{"compound": "Cu", "space_group": "#225", "system": "periodically ordered alloy containing 1 Ni_Cu per 16 Cu lattice sites, Cu₁₅Ni (neutral, Im-3m), loaded in tension along [110] with the transverse and shear stresses relaxed", "method": "PBEsol", "remark": "not checked against measurements; earlier instabilities weren't tested", "ideal tensile strength (first peak of the true stress) [GPa]": 6.03, "engineering tensile strain at the peak stress [%]": 7.5, "change in the ideal tensile strength from the pure host's [%]": 6.3}